NiSnF4 (P-1) by r²SCAN+U -> number of electrons in occupied 2p states per F atom 5.7, occupied F 2p band centre relative to the VBM -4.36 eV
K3TeF7 (Cm) by r²SCAN -> number of electrons in occupied 3p states per K atom 6.0, occupied K 3p band centre relative to the VBM -11.24 eV, number of electrons in occupied 5s states per Te atom 1.7, occupied Te 5s band centre relative to the VBM -7.96 eV, number of electrons in occupied 5p states per Te atom 1.4, occupied Te 5p band centre relative to the VBM -5.61 eV
WMo3Cr4 (Pmmm) by r²SCAN -> number of electrons in occupied 5d states per W atom 4.9, W 5d-band center vs. EF (occupied states) -3.11 eV, number of electrons in occupied 4d states per Mo atom 5.2, Mo 4d-band center vs. EF (occupied states) -3.01 eV, number of electrons in occupied 3d states per Cr atom 5.1, Cr 3d-band center vs. EF (occupied states) -2.34 eV
NbMnGe (Pnma) by r²SCAN -> number of electrons in occupied 4p states per Ge atom 3.1, Ge 4p-band center vs. EF (occupied states) -3.88 eV
V(SH)S (P2_1/m) by r²SCAN+rVV10 -> number of electrons in occupied 3d states per V atom 3.7, occupied V 3d band centre relative to the VBM -2.04 eV, number of electrons in occupied 1s states per H atom 0.5, occupied H 1s band centre relative to the VBM -6.31 eV, number of electrons in occupied 3p states per S atom 4.6, occupied S 3p band centre relative to the VBM -3.60 eV
Hf5MnRh4 (P4/mmm) by r²SCAN -> number of electrons in occupied 5d states per Hf atom 2.9, Hf 5d-band center vs. EF (occupied states) -3.09 eV, number of electrons in occupied 3d states per Mn atom 6.0, Mn 3d-band center vs. EF (occupied states) -1.46 eV, number of electrons in occupied 4d states per Rh atom 8.3, Rh 4d-band center vs. EF (occupied states) -3.50 eV
ximengite (bismuth orthophosphate) by r²SCAN -> number of electrons in occupied 6s states per Bi atom 1.9, occupied Bi 6s band centre relative to the VBM -7.59 eV, number of electrons in occupied 6p states per Bi atom 1.2, occupied Bi 6p band centre relative to the VBM -4.16 eV, number of electrons in occupied 3p states per P atom 1.0, occupied P 3p band centre relative to the VBM -4.84 eV
MgNbPd6 (P4/mmm) by r²SCAN -> number of electrons in occupied 4d states per Nb atom 3.9, Nb 4d-band center vs. EF (occupied states) -3.16 eV, number of electrons in occupied 4d states per Pd atom 9.3, Pd 4d-band center vs. EF (occupied states) -2.89 eV
Ba5Ag2N (Fmmm) by r²SCAN+rVV10 -> number of electrons in occupied 5p states per Ba atom 6.0, Ba 5p-band center vs. EF (occupied states) -14.27 eV, number of electrons in occupied 4d states per Ag atom 9.9, Ag 4d-band center vs. EF (occupied states) -4.96 eV, number of electrons in occupied 2p states per N atom 4.7, N 2p-band center vs. EF (occupied states) -2.10 eV
YScZn2 (P4/mmm) by r²SCAN -> number of electrons in occupied 4d states per Y atom 2.5, Y 4d-band center vs. EF (occupied states) -1.75 eV, number of electrons in occupied 3d states per Sc atom 2.1, Sc 3d-band center vs. EF (occupied states) -1.55 eV, number of electrons in occupied 3d states per Zn atom 9.9, Zn 3d-band center vs. EF (occupied states) -7.20 eV
Ba7PdAg4 (Cm) by r²SCAN -> number of electrons in occupied 5p states per Ba atom 6.0, Ba 5p-band center vs. EF (occupied states) -14.50 eV, number of electrons in occupied 4d states per Pd atom 9.7, Pd 4d-band center vs. EF (occupied states) -2.89 eV, number of electrons in occupied 4d states per Ag atom 9.9, Ag 4d-band center vs. EF (occupied states) -5.02 eV
Sm3NiSi2 (Pnma) by r²SCAN -> number of electrons in occupied 5d states per Sm atom 2.1, Sm 5d-band center vs. EF (occupied states) -1.98 eV, number of electrons in occupied 3d states per Ni atom 8.8, Ni 3d-band center vs. EF (occupied states) -2.01 eV, number of electrons in occupied 3p states per Si atom 3.2, Si 3p-band center vs. EF (occupied states) -2.08 eV